First-principles data

Within HSE06, the complex formed by substitutional tin on the hafnium site and substitutional nitrogen on the oxygen site in monoclinic hafnium dioxide (P2₁/c, monoclinic) (in its lowest form at each charge) (remark: the supercell may bias an open shell's anisotropy; not checked against measurements) is found to have a rate of change of the formation energy with equibiaxial tensile strain in (001), charge +2, Fermi level at the top of the valence band of 3 meV/% and a dE_f/dε (uniaxial stress ∥ [100], tensile ε > 0, q = +2, EF = E_VBM) of 28 meV/%. The complex formed by a vacant aluminum site and substitutional zinc on the aluminum site in alpha-aluminium oxide (R-3c, rhombohedral) (in its lowest form at each charge) was studied in DD-r2SCAN (remark: the pair may not be bound; the supercell may bias an open shell's anisotropy; not checked against measurements), where its rate of change of the formation energy with equibiaxial tensile strain in (001), charge -3, Fermi level at the top of the valence band equals -496 meV/%, its minimum ∂E_form/∂ε over orientations, uniaxial tension along [100] with lateral relaxation, charge state -3, Fermi level at Ev equals -186 meV/% and its max. dE_f/dε over orientations (uniaxial stress ∥ [100], tensile ε > 0, q = -3, EF = E_VBM) equals -157 meV/%.